First-principles data

formula & symmetry & theory & result \\
\hline
Cs$_{2}$NbCl$_{4}$Br$_{2}$ & I4/mmm & vdW-DF-cx & C$_{33}$ 28.00 GPa; C$_{44}$ 14.05 GPa; ν (Hill average) 0.260; longitudinal wave velocity of the polycrystalline aggregate 2.866 km s⁻¹; transverse elastic wave velocity in the polycrystal 1.633 km s⁻¹; Θ$_{D}$ (elastic) 174.8 K \\
Hf2WGa3 & R-3m & r2SCAN & C$_{33}$ 292.8 GPa; C$_{44}$ 113.3 GPa; ν (Hill average) 0.252; longitudinal wave velocity of the polycrystalline aggregate 4.835 km s⁻¹; transverse elastic wave velocity in the polycrystal 2.783 km s⁻¹; Θ$_{D}$ (elastic) 357.6 K \\
La8As5P & I-4 & HSE06 & C$_{33}$ 123.5 GPa; C$_{44}$ 27.10 GPa; ν (Hill average) 0.282 \\
Ti$_{4}$NiPt & P4/mmm & r2SCAN & C$_{33}$ 202.2 GPa; C$_{44}$ 82.17 GPa; ν (Hill average) 0.316; longitudinal wave velocity of the polycrystalline aggregate 5.562 km s⁻¹; transverse elastic wave velocity in the polycrystal 2.884 km s⁻¹; Θ$_{D}$ (elastic) 388.1 K \\
Pd$_{2}$AuZn & P4/mmm & r2SCAN & C$_{33}$ 182.9 GPa; C$_{44}$ 81.31 GPa; ν (Hill average) 0.384; longitudinal wave velocity of the polycrystalline aggregate 4.085 km s⁻¹; transverse elastic wave velocity in the polycrystal 1.775 km s⁻¹; Θ$_{D}$ (elastic) 240.7 K \\
Ca$_{2}$Pt$_{3}$Cu & R-3m & r2SCAN & C$_{33}$ 210.9 GPa; C$_{44}$ 41.58 GPa; ν (Hill average) 0.314; longitudinal wave velocity of the polycrystalline aggregate 4.249 km s⁻¹; transverse elastic wave velocity in the polycrystal 2.212 km s⁻¹; Θ$_{D}$ (elastic) 281.0 K \\
Zr$_{2}$NiAsP & P6$_{3}$/mmc & PBEsol & C$_{33}$ 195.5 GPa; C$_{44}$ 112.9 GPa; ν (Hill average) 0.277; longitudinal wave velocity of the polycrystalline aggregate 6.260 km s⁻¹; transverse elastic wave velocity in the polycrystal 3.475 km s⁻¹; Θ$_{D}$ (elastic) 454.5 K \\
NiAgCu$_{2}$In$_{2}$ & P3m1 & PBEsol & C$_{33}$ 223.3 GPa; C$_{44}$ 33.79 GPa; ν (Hill average) 0.355; longitudinal wave velocity of the polycrystalline aggregate 4.277 km s⁻¹; transverse elastic wave velocity in the polycrystal 2.026 km s⁻¹; Θ$_{D}$ (elastic) 274.8 K \\
Sn$_{3}$Sb$_{2}$Se$_{6}$ & P-31m & PBEsol & C$_{33}$ 87.03 GPa; C$_{44}$ 27.65 GPa; ν (Hill average) 0.309; longitudinal wave velocity of the polycrystalline aggregate 3.395 km s⁻¹; transverse elastic wave velocity in the polycrystal 1.783 km s⁻¹; Θ$_{D}$ (elastic) 195.7 K \\
CoNi$_{2}$InSb & P-6m2 & PBEsol & C$_{33}$ 271.4 GPa; C$_{44}$ 54.53 GPa; ν (Hill average) 0.327; longitudinal wave velocity of the polycrystalline aggregate 4.975 km s⁻¹; transverse elastic wave velocity in the polycrystal 2.525 km s⁻¹; Θ$_{D}$ (elastic) 341.1 K \\
Li$_{2}$TlI$_{3}$ & P-4m2 & PBEsol & C$_{33}$ 29.45 GPa; C$_{44}$ 5.36 GPa; ν (Hill average) 0.353; longitudinal wave velocity of the polycrystalline aggregate 2.282 km s⁻¹; transverse elastic wave velocity in the polycrystal 1.086 km s⁻¹; Θ$_{D}$ (elastic) 113.6 K \\
Be$_{2}$CuGaSe$_{4}$ & I-42m & PBEsol & C$_{33}$ 113.5 GPa; C$_{44}$ 51.53 GPa; ν (Hill average) 0.280; longitudinal wave velocity of the polycrystalline aggregate 5.047 km s⁻¹; transverse elastic wave velocity in the polycrystal 2.788 km s⁻¹; Θ$_{D}$ (elastic) 345.1 K \\
Ta$_{5}$Nb$_{2}$C$_{7}$ & R-3m & PBEsol & C$_{33}$ 583.9 GPa; C$_{44}$ 273.1 GPa; ν (Hill average) 0.221 \\
LaAgCuGe$_{2}$ & I-4m2 & PBEsol & C$_{33}$ 158.7 GPa; C$_{44}$ 62.72 GPa; ν (Hill average) 0.275; longitudinal wave velocity of the polycrystalline aggregate 4.610 km s⁻¹; transverse elastic wave velocity in the polycrystal 2.567 km s⁻¹; Θ$_{D}$ (elastic) 319.1 K \\
Ca$_{2}$ScAg$_{3}$ & P4/mmm & PBEsol & C$_{33}$ 78.90 GPa; C$_{44}$ 25.56 GPa; ν (Hill average) 0.322 \\
Cs$_{2}$GeBrCl$_{4}$I & I4mm & PBEsol & C$_{33}$ 12.68 GPa; C$_{44}$ 8.04 GPa; highest zone-center phonon frequency of the computed cell 287.4 cm^-1; mixing energy relative to Cs$_{2}$GeCl$_{5}$I and Cs$_{2}$GeBr$_{5}$I in the I4mm structure 0.934 meV atom⁻¹; ν (Hill average) 0.270; longitudinal wave velocity of the polycrystalline aggregate 2.247 km s⁻¹ \\
Nb$_{5}$Mn$_{4}$Ru & P4/mmm & r2SCAN & C$_{33}$ 432.7 GPa; C$_{44}$ 73.15 GPa; ν (Hill average) 0.317; longitudinal wave velocity of the polycrystalline aggregate 6.389 km s⁻¹; transverse elastic wave velocity in the polycrystal 3.308 km s⁻¹; Θ$_{D}$ (elastic) 451.9 K \\
ordered Sr$_{0.5}$Ca$_{0.5}$S & I4$_{1}$/amd & PBEsol & C$_{33}$ 132.1 GPa; C$_{44}$ 29.14 GPa; highest zone-center phonon frequency of the computed cell 240.4 cm^-1; ν (Hill average) 0.231; longitudinal wave velocity of the polycrystalline aggregate 5.749 km s⁻¹; transverse elastic wave velocity in the polycrystal 3.402 km s⁻¹ \\
BaCu2GaS4 & I-42m & PBEsol & C$_{33}$ 66.39 GPa; C$_{44}$ 22.04 GPa; ν (Hill average) 0.344; longitudinal wave velocity of the polycrystalline aggregate 4.545 km s⁻¹; transverse elastic wave velocity in the polycrystal 2.216 km s⁻¹; Θ$_{D}$ (elastic) 271.5 K \\
CaY5Ru4 & P4/mmm & PBEsol & C$_{33}$ 98.28 GPa; C$_{44}$ 25.62 GPa; ν (Hill average) 0.298; longitudinal wave velocity of the polycrystalline aggregate 4.203 km s⁻¹; transverse elastic wave velocity in the polycrystal 2.256 km s⁻¹; Θ$_{D}$ (elastic) 267.2 K \\
La4Y4Sc & I4/mmm & r2SCAN & C$_{33}$ 47.13 GPa; C$_{44}$ 28.10 GPa; ν (Hill average) 0.288; longitudinal wave velocity of the polycrystalline aggregate 3.253 km s⁻¹; transverse elastic wave velocity in the polycrystal 1.776 km s⁻¹; Θ$_{D}$ (elastic) 181.8 K \\
TiVW & P4/nmm & PBEsol & C$_{33}$ 245.2 GPa; C$_{44}$ 26.96 GPa; ν (Hill average) 0.394; longitudinal wave velocity of the polycrystalline aggregate 4.744 km s⁻¹; transverse elastic wave velocity in the polycrystal 1.981 km s⁻¹; Θ$_{D}$ (elastic) 270.9 K \\
Sr$_{2}$CaAs$_{2}$O$_{8}$ & R-3m & r2SCAN & C$_{33}$ 226.6 GPa; C$_{44}$ 33.27 GPa; ν (Hill average) 0.303; longitudinal wave velocity of the polycrystalline aggregate 5.803 km s⁻¹; transverse elastic wave velocity in the polycrystal 3.083 km s⁻¹; Θ$_{D}$ (elastic) 429.2 K \\
Ta$_{2}$NbRu$_{2}$Cu & P4mm & PBEsol & C$_{33}$ 260.7 GPa; C$_{44}$ 78.31 GPa; ν (Hill average) 0.360; longitudinal wave velocity of the polycrystalline aggregate 5.010 km s⁻¹; transverse elastic wave velocity in the polycrystal 2.341 km s⁻¹; Θ$_{D}$ (elastic) 316.0 K \\